First-principles data

1. silicon-I, vacancy adjacent to an oxygen interstitial, charge +1, spin 1/2, about C2v symmetry, nucleus: Si with 4 Si at 2.35 Å, 3.86 Å from the atom with the most spin, mean of 2 alike: hybrid DFT (HSE06) (remark: the isotropic part lacks core polarization) isotropic ²⁹Si hyperfine coupling a -9.19 MHz, axial ²⁹Si hyperfine coupling b (A∥ = a + 2b) 0.84 MHz